DFT results

| Formula | Space group | Case | Functional | Remark | Result |
|---|---|---|---|---|---|
| (10-10)-oriented Fe3VTa2 surface | #194 | slab thickness = 12.6 Å | DFT (PBEsol) | - | average DOS within approximately ±0.2 eV of the Fermi level 1.400 states/eV per atom; spin polarisation of the electronic states near the Fermi level -11.60 %; maximum spin magnetic moment on a single atom 1.916 μB |
| HfNbMnCo | F-43m | (110) surface, 8.7 Å film | DFT (r2SCAN) | - | average DOS within approximately ±0.2 eV of the Fermi level 0.689 states/eV per atom; spin polarisation of the electronic states near the Fermi level -1.00 %; maximum spin magnetic moment on a single atom 3.686 μB |
| (110)-oriented Pt5V4Ti surface | #123 | slab thickness = 5.7 Å | DFT (r2SCAN) | doubtful | average DOS within approximately ±0.2 eV of the Fermi level 1.098 states/eV per atom; spin polarisation of the electronic states near the Fermi level 25.91 % |
| AlAg2Pd2 | #139 | - | r2SCAN+SOC | - | average DOS within approximately ±0.2 eV of the Fermi level 0.251 states/eV per atom |
| (001)-oriented Ag2Mg4Ca surface | #136 | slab thickness = 11.3 Å | DFT (r2SCAN) | doubtful | average DOS within approximately ±0.2 eV of the Fermi level 0.440 states/eV per atom |
| (010)-oriented Zn5NiSc6 surface | #65 | slab thickness = 6.9 Å | DFT (PBEsol) | - | average DOS within approximately ±0.2 eV of the Fermi level 1.143 states/eV per atom |
| (001)-oriented CrB-type YSi surface | - | slab thickness = 11.4 Å | r2SCAN+D3(BJ)-ATM | - | average DOS within approximately ±0.2 eV of the Fermi level 0.440 states/eV per atom |
| (0001)-oriented In6Au7Sb2 surface | #164 | slab thickness = 18.7 Å | r2SCAN+SOC | doubtful | average DOS within approximately ±0.2 eV of the Fermi level 0.384 states/eV per atom |
| RhNb4Ta3 | - | (110) film, thickness ≈ 9 Å | hybrid DFT (HSE06) | - | average DOS within approximately ±0.2 eV of the Fermi level 0.844 states/eV per atom |
| (100)-oriented InPd2Pu2 surface | #127 | slab thickness = 3.7 Å | DFT (PBEsol) | not the ground state | average DOS within approximately ±0.2 eV of the Fermi level 4.372 states/eV per atom; spin polarisation of the electronic states near the Fermi level 86.49 %; maximum spin magnetic moment on a single atom 5.075 μB |
| RhMoTi3 | #63 | - | vdW-DF-C09 | - | average DOS within approximately ±0.2 eV of the Fermi level 0.975 states/eV per atom |
| (010)-oriented In5Ag surface | #65 | slab thickness = 13.1 Å | DFT (PBEsol) | doubtful | average DOS within approximately ±0.2 eV of the Fermi level 0.398 states/eV per atom |